Calculated properties

According to r²SCAN-D4//ωB97X-D3(BJ), gas-phase ligand exchange between Al(CH$_3$)$_2$Cl and Si$_2$H$_6$ to form AlH(CH$_3$)$_2$ and SiH$_3$SiH$_2$Cl (remark: not checked against measurements; the saddle lies below the separated products) has an enthalpic barrier at 298 K from infinitely separated reactants along the singlet reaction path of 69.7 kJ mol⁻¹. At the DFT (r2SCAN) level, wurtzite AlN co-doped with Ca (8.33% of cation sites) and Hf (8.33% of cation sites) ((0001) film, +1% epitaxial strain, one Al$_{40}$Ca$_4$Hf$_4$N$_{48}$ SQS supercell) (remark: not checked against measurements) shows a static relative permittivity ε$_r$ normal to c at constant strain of 8.91 and an ε$_∥$(0) for E ∥ c at fixed strain of 11.28. At the r²SCAN+rVV10 level, a C atom (in C5H7O2; bonded to 3 H and C; C-C 1.53 Å) of reacted acetylacetone (enol) (split into C5H7O2 (on Al and N) and H (on N)) on bare AlN(10-10) surface (surface concentration Γ = 1.08 nm⁻²) (remark: other products may be lower) shows a bond length d(C-H) of 1.09 Å and a perpendicular height above the outermost heavy atom of the adsorbate-free substrate of 2.3 Å. According to RPBE//rev-vdW-DF2, the reaction Ni(tmeda)Cl2* → Ni(CH3N(CH3)CH2CHN(CH3)CH3)Cl2* + H* on Al/Ni-terminated NiAl(110) (tmeda: tetramethylethylenediamine) (remark: this method puts whole depositions too far uphill; may be bound too weakly, as this method favours another spin) has a reaction energy E$_{rxn}$, non-interacting separate adsorbates of 0.24 eV. According to rev-vdW-DF2, free-standing 1T-PtSe$_2$ monolayer with N at the Se site (remark: not checked against measurements) has a formation energy for charge state q = 0, with μ_Se from solid Se and the other species referenced to N$_2$ gas of 3.10 eV. At the transition-state theory on HSE06-D3(BJ)//r²SCAN+rVV10 level, the reaction O-H* + MoOCl4 → O-MoCl4(OH)* on amorphous MoO$_3$ with 4.1 × 10¹⁴ OH/cm² (model of Mo native oxide) (1.46 nm² periodic slab, gas held at 10 Pa) (remark: r2SCAN+rVV10 missed its lab check on sticking probabilities; an upper limit; from a constrained structure, not a true saddle; one patch of a glass that a learned potential made; with estimated vibrations) shows a base-10 logarithm of the unimolecular rate constant from the adsorbed state in s⁻¹ at 250 °C of -1.4. At the r²SCAN+rVV10 with HSE06 band edges + a hydrogenic model with r²SCAN's band mass level, a Ga-for-Ge substitution in rhombohedral germanium(II) telluride (under the most favourable growth conditions for the dopant, Δμ_Ga = -0.83 eV and Δμ_Ge = 0 eV relative to the elemental phases) (remark: not checked against measurements) shows a formation energy at the VBM for charge state 0 of 0.78 eV. According to r²SCAN-D4//ωB97X-D3(BJ), the gas-phase dissociative electron attachment e⁻ + IrHF → IrF⁻ + H (remark: not checked against measurements; a ground state's spin is unsure) has a minimum energy thermochemically required for the reaction at 0 K of 1.09 eV.